Formula, Space group, System, Functional, Remark, Substitution energy [eV]
Nb14VSn, No. 123, "Zr substituting for Nb (site 3 of 5), on 1 of 28 sublattice sites", PET-OMAD-S (machine-learned potential), -, 0.2
CaFe6Ge6, P6/mmm, "Ru substituting for Fe, 1 in 18", HSE06, doubtful: it includes the strain energy of another functional's geometry, -1.4